Simulation summary

Compound  Symmetry  Case  Functional  Remark  A$_{iso}$(⁶⁹Ga) [MHz]  ⁶⁹Ga anisotropic hyperfine parameter b (A∥ = a + 2b) [MHz]
wurtzite gallium(III) nitride  P6$_3$mc, no. 186  Fe$_\text{Ga}$-Be$_\text{i}$ pair, charge +2, spin 5/2, about Cs symmetry, nucleus: Ga with 4 N at 1.93 to 1.95 Å, 3.2 Å from the atom with the most spin  DD-PBE0 on HSE06 geometries  the isotropic part lacks core polarization  7.29  1.31